First-principles data

Crystal  Space group  Case  Theory  Remark  Result  experiment
In3Ga4P5As2  Cm  neutral As on the Ga site (site 2 of 4), 28 atoms per supercell, pure elements as reference  DFT (PBE)  -  formation enthalpy 2.04 eV  -
HgZnS2  R3m  -  DFT (PBEsol)  -  calculated energy gap 0.35 eV  -
(110) zinc-blende GaAs surface  -  16.3 Å thick  r2SCAN meta-GGA  -  IP 5.19 eV  ionisation energy = 5.5 eV (zinc blende, single crystal, (110) face, cleaved in UHV)
Mo2SeTe3  P3m1  neutral vacant Te site (site 2 of 3), 24 atoms per supercell, pure elements as reference  rev-vdW-DF2  -  formation enthalpy 2.78 eV  -
(010) MgCdZn2O4 surface  Amm2  11.8 Å thick  WC  -  work function 5.53 eV  -
(110) AgSe surface  F-43m  10.5 Å thick  DFT (PBE)  -  density of states within about 0.2 eV of the Fermi energy 0.928 states/eV per atom  -
(11-20) Al2PAs surface  P3m1  7.9 Å thick  DFT (PBEsol)  doubtful: it includes the strain energy of another functional's geometry  surface energy σ 0.79 J/m^2  -
Ge3Si3N8  C2  neutral vacant Ge site (site 2 of 2), 28 atoms/cell  DFT (PBEsol)  -  mean outward displacement of first-shell atoms from the defect site 0.000 Å; maximum host-atom displacement 0.093 Å  -
InGa2Se3  Cm  sheet, 1 layer  r2SCAN+D3(BJ)  -  ΔHf -0.60 eV atom⁻¹  -
Al3B5N8  Cm  Ge atom occupying an Al lattice site (site 1 of 3), on 1 of 6 sublattice sites  PBEsol+D3  -  net spin magnetic moment per cell 0.937 μB; highest spin moment of any atom 0.099 μB  -
CoSbS  P213  (001) surface, 5.8 Å film  revPBE  doubtful: it includes the strain energy of another functional's geometry  surface energy σ 0.85 J/m^2  -
Pb2SnS2Se  Cm  -  DFT (PBE)  -  lattice parameter a 7.415 Å; lattice parameter b 4.260 Å; cell length c 10.45 Å; crystal density 6.806 g/cc; average nearest-neighbor distance 2.878 Å; interaxial angle β in the conventional cell 90.26 degrees  -
Ni4CuAuIn6  Immm  -  DFT-LDA  -  V/N 17.4 Å3/atom  -
(11-20) Al2NP surface  R3m  5.2 Å thick  DFT (PBEsol)  -  EA 4.42 eV  -
Zn2PI  R3m  sheet, number of layers: 1  rev-vdW-DF2  -  direction-averaged hole mass mh (harmonic mean) 0.173 m0  -
(001) Ta4InTe4Se4 surface  F-43m  11.2 Å thick  DFT (PBE)  -  density of states within about 0.2 eV of the Fermi energy 0.387 states/eV per atom  -